Simulation summary

Calculations on F at the Σ3 (112)[1-10] symmetric tilt grain boundary (coherent twin) in bcc Mo (interstitial impurity, 2.74 impurity atoms per nm²) with DFT-r2SCAN yield a min. F-Mo interatomic distance, d_min of 2.08 Å, a QTAIM (Bader) atomic charge of the F solute of -0.84 e and an increase in normal expansion over the pure, solute-free grain boundary of 0.18 Å.